Calculated properties

bare θ-TaN(0001), ending in Ta, C atom (in C6MoO6; bonded to O and Mo; one of 2 alike) of reacted Mo(CO)6 (split into C5MoO5 (on Ta) and CO (on Ta)), coverage 1.12 × 10¹⁴ cm⁻²; r²SCAN ΔSCF on r²SCAN+rVV10 geometries (remark: not checked against measurements; the surface is metastable, as it has a lower form; other products may be lower); C 1s core-level shift (work function of the adsorbate-free surface added) with respect to C bound to O and Mo in gaseous molybdenum hexacarbonyl: -2.63 eV; initial-state part of the C 1s shift (relative to C bonded to O and Mo in gaseous hexacarbonylmolybdenum, after adding the adsorbate-free surface's work function): 0.22 eV; final-state (screening) part of the C 1s shift (relative to C bonded to O and Mo in gaseous hexacarbonylmolybdenum, after adding the adsorbate-free surface's work function): -2.85 eV
amorphous 3:1:1 indium-gallium-zinc oxide, O atom (neighbours In at 2.15 Å (which has 5 O), In at 2.17 Å (5 O), In at 2.27 Å (6 O), In at 2.38 Å (6 O); 2.65 Å from the defect) at an O vacancy (charge +2; the missing O was bonded to 4 In; nearest metals In at 2.2 Å, In at 2.4 Å, In at 2.5 Å, In at 2.8 Å and Zn at 3.3 Å), 1 eV smearing, energy calibration from the experimental ZnO peak position; LAK with a full core hole on r²SCAN geometries (remark: such values missed their lab check; a learned potential made the glass; includes a lasting rearrangement of the glass); onset energy of the oxygen K-edge NEXAFS spectrum at the 0.25 Mb level: 531.40 eV; E_centroid (O K-edge XAS, 528–548 eV): 537.79 eV; O K-edge XAS peak position (1st of 3 peaks): 534.0 eV; position of the 2nd of 3 oxygen K-edge absorption peaks: 536.9 eV; E_peak (O K-edge absorption, peak 3 of 3): 538.7 eV